An O atom (bonded to 2 In, 1 Ga and 1 Zn; 3.58 Å from the defect) at interstitial H (charge -1; as a hydroxyl; nearest metals Ga at 2.2 Å, In at 2.5 Å, Zn at 2.6 Å, Ga at 2.7 Å and Ga at 2.8 Å) in amorphous InGaZnO₄ quenched at 3 K/ps was studied in LAK on r2SCAN geometries (remark: such values missed their lab check; a learned potential made the glass; it may ionize in a larger cell; metals trap two of the electrons, and in HSE06 such forms are almost never as stable as charge +1; includes a lasting rearrangement of the glass), where its ¹⁷O quadrupole coupling constant (C_Q) equals 4.04 MHz.